Computed values

gaseous S3 (name: trisulfur) was studied in ωB97X-D3(BJ), where its bond length d_S–S equals 1.904 angstrom and its S-S-S angle equals 116 degrees.